DFT results

formula, case, method, remark, net spin magnetization integrated over the cell [μB]
ordered Sb2S1.5Se0.5Te, "neutral Te-site vacancy (6-fold site) in a sheet, 20-atom cell", DFT-PBE, doubtful, 0.000